PET-MAD-S 1.6 (machine-learned potential) predicts that HfSnS2Te2 (space group Imma) (+1.2% equibiaxial strain in (001)) has an E_strain of 1.486 meV per atom and a mean biaxial stress (tension positive) of 0.708 GPa.

PET-MAD-S 1.6 (machine-learned potential) gives W2Ru5Ni (space group Amm2) (+2% biaxial strain in the (001) plane) an E_strain of 15.43 meV per atom and a mean biaxial stress (tension positive) of 8.866 GPa.